DFT results

At the LAK on r2SCAN geometries level, an O atom (bonded to 1 In, 1 Ga and 1 Zn; 3.35 Å from the defect) at an O vacancy (charge 0; the missing O was bonded to 1 In, 1 Ga and 2 Zn; nearest metals Ga at 1.6 Å, Zn at 1.7 Å, In at 2.1 Å, Zn at 2.6 Å and Ga at 3.3 Å) in amorphous 1:1:4 indium-gallium-zinc oxide (remark: such values missed their lab check; a learned potential made the glass) shows a ¹⁷O quadrupolar coupling constant C_Q of 4.67 MHz.
According to PBE0-D3(BJ)//ωB97X-D3(BJ), the gas-phase abstraction MoCl4 + GeH3 → MoCl3 + GeH3Cl (remark: the same calculation in ωB97M-V missed its lab check on activation energies) has an enthalpy of activation at 298 K relative to the separated reactants on the quartet path of -27.8 kJ/mol.